Simulation summary

In4La2PtLi (Pm) by HSEsol -> density of states within about 0.4 eV of the Fermi level 0.473 states/eV per atom
NdRu2Ge2 (neodymium ruthenium germanide) (I4/mmm), (100) face, 4.2 Å film by TASK -> density of states within about 0.2 eV of the Fermi level 0.955 states/eV per atom
trigonal HgBi$_2$ (10-10) (P-3m1), thickness t = 11.7 Å by DFT-r2SCAN -> mean distance to the nearest neighbour 2.982 Å, distance between the film's outermost nuclei 9.945 Å, shortest distance between two atoms 2.952 Å
orthorhombic Ti$_6$TaIn$_5$ (010) (Cmmm), thickness t = 13.1 Å by PET-OMAD-S (machine-learned potential) -> surface energy 1.24 J/m2
triclinic ordered Mg$_{0.5}$Zn$_{1.5}$GaPN$_4$ (P1) by DFT-r2SCAN -> energy of formation -0.68 eV/atom
tetragonal ordered In$_{2.5}$Ga$_{0.5}$S$_4$ (I-4), neutral interstitial gallium, 28-atom simulation cell, with respect to the elemental phases by rev-vdW-DF2 (remark: doubtful: it includes the strain energy of another functional's geometry) -> defect formation energy 0.87 eV
cubic CmPd$_3$ (111) (Pm-3m), thickness t = 7.1 Å by DFT-PBEsol (remark: not the ground state) -> net moment 1.77 μB/atom
rhombohedral ScGeBiTe$_4$ (R3m) by EV93 (remark: doubtful) -> mean electron mass 0.53 m_e
CoAg (P-3m1), Cd substituting for Ag (site 3 of 3), 16.7% Cd by DFT-PBEsol -> lattice constant a 2.694 Å, lattice constant c 26.45 Å, mean distance from the doped site to its 12 nearest neighbours 2.803 Å, change in volume per atom 1.597 %
orthorhombic LaAgZn$_2$ (001) (Pnma), thickness t = 15.3 Å by DFT-r2SCAN -> density of states within about 0.2 eV of the Fermi level 0.727 states/eV per atom
monoclinic ordered YSc$_4$Al$_{0.5}$Ga$_{0.5}$N$_6$ (Cm) by r2SCAN0 -> computed band gap 2.11 eV
trigonal Ti$_3$Co$_2$Cu (P-3m1) by DFT-PBEsol -> lowest optical phonon at the zone centre (negative if imaginary) 64.22 cm⁻¹
LaYCo2 (Amm2), (010) surface, 6.0 Å film by DFT-HSE06 -> work function 3.02 eV
trigonal ZrNiAuAl (10-10) (P-3m1), thickness t = 7.4 Å by HISS+SOC -> work function 3.92 eV
Ge6SSeTe4 (Pm), Ga(Ge) (next to 1 S and 5 Te), 1 in 24 by SevenNet-l3i5 (machine-learned potential) -> substitution energy -0.17 eV
rhombohedral Ba$_2$PtAl$_2$ (11-20) (R-3m), thickness t = 4.3 Å by DFT-r2SCAN -> density of states within about 0.2 eV of the Fermi level 1.040 states/eV per atom
Ni2PdSn4 (P1) by DFT-r2SCAN -> density of states within about 0.4 eV of the Fermi level 0.402 states/eV per atom, energy of mixing from Ni3Sn4 and Pd3Sn4 in the C2/m structure 13.24 meV/atom
In4GaTe4Se (Imm2), (100) surface, 4.3 Å film by DFT-PBEsol -> mean distance to the nearest neighbour 2.813 Å, distance between the film's outermost nuclei 3.799 Å, shortest distance between two atoms 2.581 Å
Nb2CN (P-6m2), (11-20) surface, 6.0 Å film by DFT-r2SCAN -> surface energy 2.99 J/m2
tetragonal Fe$_4$Ni$_5$ (100) (I4/mmm), thickness t = 15.0 Å by DFT-HSE06 -> computed band gap 0.00 eV
monoclinic Cu$_2$HfSe$_3$ (P2$_1$/m), ultrathin sheet, 2 layers thick by HLE17 -> ionization energy 6.45 eV
monoclinic ordered GaTe$_{0.5}$S$_{0.5}$ (C2/m) by HISS -> computed smallest direct gap 1.798 eV, hole mass (harmonic mean over directions) 0.368 m_e
Ti6ZnAs2 (P-62m) by DFT (LDA) -> computed band gap 0.00 eV
NiSnBi, (11-20) film, about 8 Å thick (on the ordered crystal's own axes) by vdW-DF-cx -> work function 4.23 eV